DFT results

Within PET-MAD-S 1.6 (machine-learned potential), B1 lithium chloride (biaxial ε_∥ = -3%, (110) plane) is found to have a strain energy of 7.437 meV per atom and a mean in-plane stress (negative in compression) of -2.463 GPa.